Calculated properties

At the DFT (r2SCAN) level, ZnAu6Ag5 in #65 shows an E_form of -0.1 eV/atom.
According to DFT (r2SCAN), Mg2Sc in #63 has an average Sc Bader charge of 0.79 e and an average Mg Bader charge of -0.40 e.
At the DFT (r2SCAN) level, Ca4AgAu5 in P4/mmm shows a volume of 22 A^3/atom.
According to DFT (r2SCAN), MnFeB2 in Pmc21 has a K_0 of 192 GPa.
According to DFT (r2SCAN), Ti4Ag3YO12 in #204 has an unscreened Drude plasma energy of 1.56 eV, a lowest plasmon energy ħω_pl of 0.57 eV, an optical transparency window width ΔE above the plasmon of 0.74 eV, a solar absorptance α_s (opaque) of 76 %, a daylight transmittance of a 10 nm film of 56 % and an interband ε_2 averaged over 800–2500 nm of 0.48.
According to r2SCAN+rVV10, CsOsH2Br8 in P-1 has a B/G of 1.68, a longitudinal speed of sound of 2.15 km/s, a transverse sound velocity of 1.24 km/s, a Debye velocity of 1.38 km/s, a Debye characteristic temperature of 135 K and a minimum lattice contribution to the thermal conductivity of 0.28 W/(m K).
At the DFT (r2SCAN) level, Au3YCa2 in #65 shows a ⟨V_Bader⟩(Ca) of 13.8 Å3, a ⟨V_Bader⟩(Y) of 15.4 Å3 and a ⟨V_Bader⟩(Au) of 32.2 Å3.
At the DFT (r2SCAN) level, Zn6InGa2 in P4/mmm (remark: metallic, and in good metals electrons carry most of the heat) shows a B/G of 4.53, a longitudinal speed of sound of 3.54 km/s, a transverse sound velocity of 1.46 km/s, a Debye velocity of 1.66 km/s, a Debye characteristic temperature of 192 K and a minimum lattice contribution to the thermal conductivity of 0.55 W/(m K).
According to DFT (r2SCAN), Hf3Fe in Immm has a plasma energy of 3.17 eV, an rms band velocity at the Fermi level of 3.31 ×10⁵ m/s, a ρ_0λ product of 17.9 ×10⁻¹⁶ Ω m², a min. plasma freq. of 2.43 eV, a maximum Drude plasma frequency of 4.09 eV and a resistivity–mean free path product along the best axis of 11.2 ×10⁻¹⁶ Ω m².
At the DFT (r2SCAN) level, spinel Y2MgS4 in Fd-3m shows an elastic shear modulus of 26.7 GPa, a Young modulus of 70.6 GPa, a Poisson coefficient of 0.32, a crystal density of 3.17 g/cm³, a B of 66.6 GPa and a universal anisotropy of 0.32. As measured, Y2MgS4 (α, Yb3S4 type, Pnma) has a density of 3.64 g/cm³ (low-temperature modification, X-ray).
According to r2SCAN+rVV10, Rb3CaSn2Cl9 in P-3m1 has a ⟨V_Bader⟩(Rb) of 33.4 Å3, a ⟨V_Bader⟩(Ca) of 12.5 Å3, a ⟨V_Bader⟩(Sn) of 20.6 Å3 and a ⟨V_Bader⟩(Cl) of 36.5 Å3.
According to DFT (r2SCAN), NpK3Cs2O6 in #12 has a VB1–VB2 splitting of 0.01 eV.
At the r2SCAN+rVV10 level, NbRb2SCl5 in #107 shows a K_0 of 19 GPa.
According to DFT (r2SCAN), Ga7IrLa2 in #115 has an unscreened Drude plasma energy of 3.26 eV, a smallest eigenvalue of the unscreened plasma frequency tensor of 2.25 eV, a lowest plasmon energy ħω_pl of 13.87 eV, a plasmonic quality factor −ε_1/ε_2 at 633 nm of 0.14, a solar absorptance α_s (opaque) of 39 % and a daylight transmittance of a 10 nm film of 16 %.
At the r2SCAN+rVV10 level, ScCaSr2Se4 in #10 shows a volume of 26 A^3/atom.
At the r2SCAN+rVV10 level, HgGdCsTe3 in #63 shows a net magnetic moment μ of 0.0 Bohr magnetons per atom.
At the DFT (r2SCAN) level, Sn2InPd2RhLa3 in #38 shows a plasma energy of 2.87 eV, an rms band velocity at the Fermi level of 3.36 ×10⁵ m/s, a ρ_0λ product of 22.1 ×10⁻¹⁶ Ω m², a min. plasma freq. of 2.65 eV, a maximum Drude plasma frequency of 3.13 eV and a resistivity–mean free path product along the best axis of 17.1 ×10⁻¹⁶ Ω m².
According to r2SCAN+rVV10, ordered LaAs0.75P0.25 in #65 has a second-order elastic constant C11 of 131 GPa, a second-order elastic constant C12 of 25.8 GPa, a second-order elastic constant C13 of 63.5 GPa, a second-order elastic constant C22 of 170 GPa, a second-order elastic constant C23 of 25.8 GPa and a second-order elastic constant C33 of 130 GPa.
According to DFT (r2SCAN), Hg2CdO6S in #2 has a VB1–VB2 splitting of 0.41 eV.
At the DFT (r2SCAN) level, Au5In2 in C2/c shows a ρλ figure of merit along the worst transport axis of 13.5 ×10⁻¹⁶ Ω m².
At the DFT (r2SCAN) level, CuInTiSe2S in Cmcm shows an absorption cross section per unit volume of a small sphere in water from 400 to 700 nm of 15 μm²/μm³ and an absorption cross section per unit volume of a small sphere in water from 700 to 1350 nm of 4.0 μm²/μm³.
According to r2SCAN+rVV10, CrPSe4 in P-1 has an average electron effective mass of 1.50 m_e.
According to r2SCAN+rVV10, BaLi2CsBr5 in #123 has a computed electronic band gap of 4.7 eV.
According to hybrid DFT (HSE06), CdK3F6 in #2 has a size of the largest magnetic moment inside any cadmium atomic sphere of 0.24 Bohr magnetons and a size of the largest magnetic moment inside any fluorine atomic sphere of 0.23 Bohr magnetons.
According to r2SCAN+rVV10, lutetium(III) bromide in #148 has an average electron effective mass of 1.50 m_e.
At the DFT (r2SCAN) level, the 119Sn Mössbauer resonance in Sn3ZnMg4 in #123 shows a ⟨δ⟩ relative to CaSnO3 or SnO2 of 2.46 mm/s.
At the DFT (r2SCAN) level, Ir2RhSr2 in #71 shows a plasma energy of 4.95 eV, an rms band velocity at the Fermi level of 6.86 ×10⁵ m/s, a ρ_0λ product of 15.3 ×10⁻¹⁶ Ω m², a min. plasma freq. of 1.22 eV, a maximum Drude plasma frequency of 6.55 eV and a resistivity–mean free path product along the best axis of 9.06 ×10⁻¹⁶ Ω m².
At the hybrid DFT (HSE06) level, K2NaAsCl6 in R-3 shows a computed minimum direct band gap of 4.22 eV and a computed band-gap energy (incl. SOC) of 4.14 eV.
According to r2SCAN+rVV10, CdRa2As2 in #36 has an effective electron mass in the b direction of 0.11 m_e, an electron effective mass along the c axis of 0.14 m_e and an effective electron mass in the a direction of 0.14 m_e.
At the DFT (r2SCAN) level, Ga3LiRb2F12 in #166 shows an in-plane electron effective mass m*_ab of 0.56 m_e and an electron effective mass along the c axis of 0.60 m_e.
According to DFT (r2SCAN), Zn5Sr2Si3 in #99 has a minimum Si–Si interatomic distance of 2.42 Å, a Zn–Si nearest-neighbor distance of 2.48 Å and a Sr–Si nearest-neighbor distance of 3.23 Å.
At the DFT (r2SCAN) level, the 121Sb Mössbauer resonance in ZnPd4Ca2Sb3 in #115 shows a site-averaged isomer shift δ_IS (rel. to InSb) of 1.56 mm/s.